DFT results

We ran HSE on monoclinic Cu₄KNb₂S₈Tl (Pm, monoclinic) (remark: doubtful: the cell and its end members may not have kept one structure) and found that its mixing enthalpy with respect to Ama2 KCu₂NbS₄ and Ama2 TlCu₂NbS₄ is 0.048 meV/atom.